At the DFT-r2SCAN level, a neutral Bi interstitial in CaLa2Bi9 [P4/mmm] (24-atom cell) (remark: doubtful) shows a D(E) averaged from about 0.4 eV below to about 0.4 eV above EF of 0.443 states/eV per atom.

According to DFT-HSE06, PdTa₂ [Fmmm] has a D(E) averaged from about 0.4 eV below to about 0.4 eV above EF of 0.649 states/eV per atom.

At the r2SCAN+D3(BJ) level, an Al substitutional on Ga (Al_Ga) in SnGaAuZr [Pmmm] (1 in 8) shows a D(E) averaged from about 0.4 eV below to about 0.4 eV above EF of 0.393 states/eV per atom.

At the DFT-r2SCAN level, La6P5S [C2/m] shows a D(E) averaged from about 0.4 eV below to about 0.4 eV above EF of 0.201 states/eV per atom.